Simulation summary

1. WMoSe4, sheet, +2.25% uniaxial strain in its plane, at right angles to a shortest lattice vector, other dimensions held: GGA-PBE mean nearest-neighbor separation 2.547 Å, thickness between the outermost atoms 3.323 Å, minimum first-shell coordination distance d_min of W 2.549 Å, d_max from W to its first coordination shell 2.557 Å
2. HfZr2WF12 (R-3m), +1.5% uniaxial strain along [1-100], other dimensions held: DFT-LDA mean nearest-neighbor separation 2.025 Å, minimum first-shell coordination distance d_min of W 2.023 Å, d_max from W to its first coordination shell 2.042 Å
3. antiperovskite AlCo3C, same cell size and shape as MgCo3C: GGA-PBEsol mean nearest-neighbor separation 2.019 Å, average nearest-neighbor distance at the 12-coordinate Al site 2.637 Å
4. manganese chromium phosphide MnCrP2 (P-3m1, #164), same cell size and shape as MnVP2: GGA-PBE mean nearest-neighbor separation 2.355 Å, average nearest-neighbor distance at the 6-coordinate Cr site 2.373 Å